In3ScO6 [R-3], ordered, space group R-3, 12% unlike pairs by GGA-PBE → formation energy from the elements -2.04 eV per atom
Fe2CoPd [Cmmm], -1% biaxial strain parallel to (010) by GGA-PBEsol → computed band gap Eg 0.00 eV
In5Sb4Bi [R3m], +2.4% biaxial strain parallel to (0001) by WC → computed band gap Eg 0.00 eV
TiTaNb3Ru5 [Pm] by r²SCAN → cell volume per atom 15.5 A^3/atom